Task: estimate the r2SCAN meta-GGA result for a (110) slab of AlCuIrHf (space group F-43m) (11.0 Å thick).
Answer: electron work function 4.2 eV

Task: estimate the DFT-LDA result for a sheet of TaPt2SSe5 (space group Cm) (2 layers) (remark: doubtful).
Answer: electron work function 4.6 eV

Task: estimate the PBEsol+SOC result for the (010) surface of Rb2TiF5 (space group Immm) (6.3 Å film).
Answer: electron work function 2.5 eV

Task: estimate the DFT (PBEsol) result for a (10-10) slab of PtPdGe (space group P6$_{3}$mc) (10.6 Å thick).
Answer: electron work function 4.8 eV

Task: estimate the DFT (PBEsol) result for a (010) slab of PtSeTe (space group P2$_{1}$/m) (7.8 Å thick).
Answer: electron work function 5.1 eV

Task: estimate the HSE06 hybrid DFT result for the (100) surface of SrAg2GaS4 (space group I-42m) (13.5 Å film).
Answer: electron work function 6.4 eV

Task: estimate the r2SCAN meta-GGA result for the (110) surface of YAuAgIn (space group F-43m) (7.3 Å film).
Answer: electron work function 3.9 eV

Q: What does r²SCAN+SOC give for a (110) slab of InCuAgHf (space group F-43m) (6.9 Å thick)?
A: The electron work function is 4.5 eV.

Q: What does DFT (PBEsol) give for a (110) slab of AlPd$_{2}$Ti$_{2}$Sb (space group I-42d) (6.4 Å thick)?
A: The electron work function is 4.2 eV.

Q: What does BEEF-vdW give for a (110) slab of CuRhHf$_{4}$ (space group P4/mmm) (9.0 Å thick)?
A: The electron work function is 4.1 eV.

Task: estimate the DFT (PBEsol) result for the (010) surface of PtAu5 (space group Cmmm) (11.9 Å film) (remark: doubtful: the k-mesh, or the interpolation on it, may be too coarse).
Answer: electron work function 5.3 eV

Q: What does r²SCAN+SOC give for a (001) slab of GaPdY (space group Pnma) (7.5 Å thick)?
A: The electron work function is 3.2 eV.

Q: What does DFT-LDA give for a (110) slab of B2 CoSc (8.7 Å thick) (remark: doubtful)?
A: The electron work function is 4.3 eV.

Q: What does DFT-LDA give for the (010) surface of TiTaAl2C4 (space group C2/m) (7.7 Å film)?
A: The electron work function is 5.0 eV.

Task: estimate the rVV10+SOC result for a (110) slab of AlAuTi (space group I4mm) (8.3 Å thick).
Answer: electron work function 4.5 eV

Q: What does r2SCAN meta-GGA give for a (001) slab of Ir$_{2}$MgO$_{6}$ (space group P4$_{2}$/mnm) (13.9 Å thick)?
A: The electron work function is 5.9 eV.

Task: estimate the r2SCAN meta-GGA result for the (110) surface of VCo8 (space group I4/mmm) (5.2 Å film) (remark: doubtful).
Answer: electron work function 4.4 eV

Task: estimate the DFT-LDA result for a (11-20) slab of Sn$_{2}$NiAuPd (space group P3m1) (4.4 Å thick).
Answer: electron work function 4.7 eV

Task: estimate the r2SCAN meta-GGA result for a (100) slab of TiWSiGe$_{3}$ (space group C2) (8.4 Å thick).
Answer: electron work function 4.6 eV

Task: estimate the r2SCAN meta-GGA result for the (10-10) surface of La3Rh2PtSn3 (space group P-62m) (19.4 Å film).
Answer: electron work function 2.7 eV

Task: estimate the r²SCAN+SOC result for a (10-10) slab of Ga$_{3}$PdCa$_{3}$Ge$_{2}$ (space group P-62m) (17.9 Å thick).
Answer: electron work function 3.1 eV

Task: estimate the DFT (PBEsol) result for a (10-10) slab of Cu$_{2}$Pd$_{6}$Ge (space group P-62m) (6.3 Å thick).
Answer: electron work function 5.0 eV

Task: estimate the DFT-LDA result for a (100) slab of IrAsTe (space group Pmn2$_{1}$) (9.8 Å thick).
Answer: electron work function 5.2 eV

Q: What does AM05 give for the (110) surface of HfTa3Si2 (space group Fmm2) (4.4 Å film)?
A: The electron work function is 3.7 eV.

Task: estimate the r2SCAN meta-GGA result for a (110) slab of AlAuTa$_{2}$ (thickness ≈ 8 Å).
Answer: electron work function 4.5 eV

Q: What does HISS give for the (100) surface of La4Pd2Ag5 (space group P2/m) (7.4 Å film)?
A: The electron work function is 3.7 eV.

Task: estimate the AM05 result for a (100) slab of Ru$_{2}$BaGe$_{2}$ (space group Fddd) (11.0 Å thick).
Answer: electron work function 3.2 eV

Task: estimate the r2SCAN meta-GGA result for a (110) slab of ZnRh (around 10 angstroms thick, outermost rhodium swapped out for gold).
Answer: electron work function 4.9 eV

Q: What does r2SCAN meta-GGA give for a (100) slab of Sn$_{4}$AuSb$_{2}$ (space group C2/m) (5.9 Å thick)?
A: The electron work function is 4.4 eV.

Q: What does HSE06 hybrid DFT give for a (110) slab of Ni$_{3}$Fe$_{2}$Mn (space group Amm2) (7.4 Å thick)?
A: The electron work function is 4.0 eV.

Task: estimate the BEEF-vdW result for a (101) slab of Nb$_{3}$B$_{2}$ (space group P4/mbm) (8.7 Å thick).
Answer: electron work function 4.0 eV
Measurements on Nb3B2 (P4/mbm) find a work function of 3.3 eV (thermionic emission).

Q: What does r2SCAN meta-GGA give for a (110) slab of SnNiPdTi (space group F-43m) (6.6 Å thick)?
A: The electron work function is 4.5 eV.